First-principles data

r2SCAN meta-GGA run on SrGa2As2 [P2/m] (remark: without LO-TO splitting) finished: highest Γ-point phonon frequency = 283 1/cm
r2SCANh run on ZnGaAsS [R3m] (remark: without LO-TO splitting) finished: highest Γ-point phonon frequency = 314 1/cm